[r2SCAN molecular dynamics] initially bare Ge(100), with buckled dimers (p(2×2)), then modified (added HF: 1.6 per nm²), recoil ejection of F from the surface, kick along the outward normal to the F atom, which has 1 F-Ge bond to the surface and is outermost, 1.28 nm² cell at 0 K, one trajectory after a recoil of 5.227 eV: out-of-plane kinetic energy of the fluorine atom at 7.75 fs = 3.93 eV, out-of-plane kinetic energy of the fluorine atom at 16.65 fs = 2.54 eV, out-of-plane kinetic energy of the fluorine atom at 27.15 fs = 1.68 eV, out-of-plane kinetic energy of the fluorine atom at 40.65 fs = 1.20 eV, out-of-plane kinetic energy of the fluorine atom at 55.65 fs = 0.96 eV